Calculated properties

Calculations on a (100)-oriented InTaO3 surface [C2/m] (film 9.5 angstroms in thickness) with LDA (remark: doubtful: it includes the strain energy of another functional's geometry) yield a γ_surf of 0.9 J/m². With r²SCAN, we obtain for ordered MgZnSn0.5Si0.5O4 [C2/m] a mass per unit volume of 5.006 g cm⁻³, a mean nearest-neighbour distance of 1.900 angstrom, a cell length a of 10.38 angstrom, a unit-cell edge length b of 5.900 angstrom, a lattice constant c of 5.960 angstrom and an interaxial angle β in the conventional cell of 124.4 °. Calculations on a neutral Mo-on-Nb antisite (next to 6 Nb and 2 W) in TaNb3W3Mo [R3m] (32-atom cell) with r2SCAN+SOC yield a density of states within about 0.4 eV of the Fermi energy of 0.678 states/eV per atom. Calculations on a (010)-oriented SrMg3SnN4 surface [Cm] (film 5.2 angstroms in thickness) with r²SCAN yield a conduction band minimum below the vacuum level of 3.8 eV. With SevenNet-0 (machine-learned potential), we obtain for a neutral Co vacancy in CoPtNi3Al3 [P4mm] (32-atom supercell, referenced to the pure elements) an energy of formation of 1.0 eV. With PBEsol, we obtain for PdGeS [Pca2_1] a formation energy from the elements of -0.5 eV atom⁻¹. Calculations on a (010)-oriented Sc3P2 surface [Pnma] (film 7.5 angstroms in thickness) with r²SCAN yield a workfunction of 3.4 eV. With r²SCAN, we obtain for a P substitutional on N in pyrite-type GeN2 [Pa-3] (1 out of 16) a cell length a of 4.779 angstrom, a mean nearest-neighbor distance dNN of the dopant site of 1.639 angstrom and a relative change in volume per atom of 6.286 %. With OFR2, we obtain for a Zr substitutional on Al in NiAs-type AlAs (1 out of 18) (remark: doubtful: it includes the strain energy of another functional's geometry) a substitution energy of -1.5 eV. With r²SCAN, we obtain for a (100)-oriented Na3TaS4 surface [I-42m] (film 12.3 angstroms in thickness) a conduction band minimum below the vacuum level of 3.2 eV. With LDA, we obtain for a neutral Sc vacancy in ScAl2Si [I-4m2] (36-atom cell, from the pure elements) (remark: doubtful: it includes the strain energy of another functional's geometry) an energy of formation of 2.6 eV. With MS-B86bl, we obtain for Au5AgSb [P4/mmm] a density of states within about 0.4 eV of the Fermi energy of 0.366 states/eV per atom.